DFT results

Crystal, Space group, Case, Functional, "Activation energy for fluorine migration in all three dimensions by the vacancy mechanism, from a machine-learned interatomic potential [eV]"
SrSiF6, R-3m, "ion: F, by: vacancy, directions: 3", a learned potential (on structures that it relaxed and DFT didn't), 0.933